First-principles data

crystal & space group & case & theory & remark & result \\
\hline
Y$_{3}$RhNi & P2$_{1}$/m & - & HISS & - & DOS within ~0.2 eV of E$_{F}$ 0.549 states/eV per atom \\
BaPdIn(10$\bar{1}$0) surface & P$\bar{6}$2m & t$_{film}$ = 20.1 Å & r2SCAN & - & DOS within ~0.2 eV of E$_{F}$ 0.514 states/eV per atom \\
NbNiCuAl(110) surface & F$\bar{4}$3m & t$_{film}$ = 10.6 Å & HSE12 & - & DOS within ~0.2 eV of E$_{F}$ 0.210 states/eV per atom \\
La$_{2}$Rh$_{2}$Pd(100) surface & Immm & t$_{film}$ = 6.9 Å & r²SCAN+SOC & - & DOS within ~0.2 eV of E$_{F}$ 0.779 states/eV per atom \\
FeCoPtNi & R3m & - & HSE06 & - & DOS within ~0.2 eV of E$_{F}$ 0.293 states/eV per atom; DOS spin polarization near E$_{F}$ -16.58 %; largest local magnetic moment (spin contribution) 3.316 Bohr magnetons \\
Zr2FeIn & - & (110) film, about 9 Å thick (on the ordered crystal's own axes) & BEEF-vdW & - & DOS within ~0.2 eV of E$_{F}$ 0.798 states/eV per atom; DOS spin polarization near E$_{F}$ 4.93 %; largest local magnetic moment (spin contribution) 0.747 Bohr magnetons \\
V3GaC & Cmcm & (110) surface, 8.5 Å film & PBEsol & - & DOS within ~0.2 eV of E$_{F}$ 0.845 states/eV per atom \\
MoSi2-type Ti2Pd & I4/mmm & - & PBEsol & - & DOS within ~0.2 eV of E$_{F}$ 0.619 states/eV per atom; mean Fermi velocity ⟨v$_{F}$⟩ 4.247 10⁵ m/s \\
CaCuAl & Pnma & (100) surface, 10.5 Å film & r²SCAN+D3(BJ)-ATM & - & DOS within ~0.2 eV of E$_{F}$ 0.401 states/eV per atom \\
Ag$_{2}$ZnIn & I4/mmm & - & GAM & - & DOS within ~0.2 eV of E$_{F}$ 0.284 states/eV per atom; mean Fermi velocity ⟨v$_{F}$⟩ 11.25 10⁵ m/s \\
Ti$_{3}$SnC & P4/mbm & - & HSE06 & - & DOS within ~0.2 eV of E$_{F}$ 0.584 states/eV per atom \\
LaYPd$_{2}$In$_{4}$(010) surface & Amm2 & t$_{film}$ = 9.1 Å & r²SCAN+D3(BJ)-ATM & doubtful & DOS within ~0.2 eV of E$_{F}$ 0.498 states/eV per atom \\
HfNbN$_{2}$(110) surface & Pbcm & t$_{film}$ = 8.0 Å & vdW-DF & - & DOS within ~0.2 eV of E$_{F}$ 0.500 states/eV per atom \\
V$_{2}$CuGa & P2$_{1}$/m & - & PBEsol & - & DOS within ~0.2 eV of E$_{F}$ 0.617 states/eV per atom \\
AgAl & P4/nmm & (100) surface, 5.7 Å film & PBEsol & - & DOS within ~0.2 eV of E$_{F}$ 0.399 states/eV per atom \\
Ag3Sn4 & C2/m & (001) surface, 5.5 Å film & r²SCAN+SOC & - & DOS within ~0.2 eV of E$_{F}$ 0.502 states/eV per atom \\
IrCo$_{5}$Al$_{6}$(010) surface & Cmmm & t$_{film}$ = 18.2 Å & vdW-DF-cx & - & DOS within ~0.2 eV of E$_{F}$ 0.467 states/eV per atom \\
Nb4CoAs & P4/mcc & (101) surface, 3.9 Å film & HSE06 & - & DOS within ~0.2 eV of E$_{F}$ 0.459 states/eV per atom \\
Z phase (NbCrN) & - & (110) facet, t$_{film}$ = 6.4 Å & mBEEF & - & DOS within ~0.2 eV of E$_{F}$ 0.518 states/eV per atom \\
Cu$_{2}$Al(001) surface & I4$_{1}$/amd & t$_{film}$ = 5.6 Å & PBEsol & - & DOS within ~0.2 eV of E$_{F}$ 0.428 states/eV per atom \\
Pd$_{6}$InBi$_{2}$ & - & thin (10$\bar{1}$0)-oriented layer, about 13 Å thick, orientation given in the ordered crystal's axes, with silver in place of the outermost palladium & r2SCAN & - & DOS within ~0.2 eV of E$_{F}$ 0.437 states/eV per atom \\
PdNi$_{4}$(110) surface & I4/m & t$_{film}$ = 8.0 Å & PBEsol & - & DOS within ~0.2 eV of E$_{F}$ 1.746 states/eV per atom; DOS spin polarization near E$_{F}$ -78.25 %; largest local magnetic moment (spin contribution) 0.806 Bohr magnetons \\
RuO$_{2}$(110) surface & C2/m & t$_{film}$ = 9.0 Å & PBEsol & - & DOS within ~0.2 eV of E$_{F}$ 0.514 states/eV per atom \\
RhPt$_{2}$Sn$_{4}$ & R$\bar{3}$m & - & mBEEF & - & DOS within ~0.2 eV of E$_{F}$ 0.337 states/eV per atom \\
MgCu5 & - & (110) film, about 10 Å thick ({311} on the underlying cubic axes), with Ag for the outermost Cu & r2SCAN & - & DOS within ~0.2 eV of E$_{F}$ 0.307 states/eV per atom \\
NbPdSi(010) surface & Pnma & t$_{film}$ = 7.5 Å & HSE12s & - & DOS within ~0.2 eV of E$_{F}$ 0.537 states/eV per atom \\
Nb$_{2}$W$_{2}$Mo$_{3}$(001) surface & C2/m & t$_{film}$ = 7.0 Å & PBEsol & doubtful & DOS within ~0.2 eV of E$_{F}$ 0.924 states/eV per atom \\
ZrIrAs(10$\bar{1}$0) surface & P$\bar{6}$2m & t$_{film}$ = 5.7 Å & r2SCAN & doubtful: the cells may differ in a second way, such as a distortion that only some of them made, so their differences needn't come from the stated change & DOS within ~0.2 eV of E$_{F}$ 0.666 states/eV per atom \\
MgCu2In & - & (110) film, about 11 Å thick, with Au for the outermost Cu & HSE06 & - & DOS within ~0.2 eV of E$_{F}$ 0.263 states/eV per atom \\
Y$_{2}$Pd$_{6}$Sb$_{3}$(10$\bar{1}$0) surface & P$\bar{6}$2m & t$_{film}$ = 6.6 Å & HSE06 & - & DOS within ~0.2 eV of E$_{F}$ 0.398 states/eV per atom \\
Cu$_{4}$Al & - & thin (110)-oriented layer, around 12 Å thick, {210} surface in the parent cubic setting, substitutional Ir on the outermost Cu sites & PBEsol & - & DOS within ~0.2 eV of E$_{F}$ 0.478 states/eV per atom \\
ScHfRhZn(110) surface & P4mm & t$_{film}$ = 9.1 Å & optPBE-vdW & - & DOS within ~0.2 eV of E$_{F}$ 0.744 states/eV per atom \\